First-principles data

Compound	Symmetry	Case	Theory	Density of electronic states g(E) within roughly 0.2 eV on either side of the Fermi level [states/eV per atom]
TiTaSi4	Amm2	(010) surface, 7.1 Å film	r2SCAN+SOC	0.406
tetragonal ordered Hf0.5Ti0.5N	P4/mmm, tetragonal	(110) facet, d_slab = 6.6 Å	DFT (PBEsol)	0.417